Computed values

Task: estimate the DFT (PBEsol) result for ZrGe2SiO8 in Cmmm, No. 65 (biaxially strained by +1.6% in the (001) plane, cell otherwise fixed).
Answer: strain energy per atom 6.362 meV per atom and half-trace of the in-plane stress tensor (compression negative) 6.716 GPa